NiO (space group R-3m) by PBEsol -> effective mass of electrons 0.91 m_e